PET-MAD-S 1.6 (machine-learned potential) predicts that ScV2N2I (P-6m2) has a G_VRH of 70.33 GPa, a Young's modulus E in the Hill approximation of 180.6 GPa, a single-crystal elastic constant C11 of 233.9 GPa, a single-crystal elastic constant C12 of 85.87 GPa, a single-crystal elastic constant C13 of 66.45 GPa and a single-crystal elastic constant C33 of 365.7 GPa.

MACE-MPA-0 (machine-learned potential) predicts that monoclinic IrRuNa₄O₆ (C2) has a G_VRH of 45.03 GPa and a Young's modulus E in the Hill approximation of 115.4 GPa.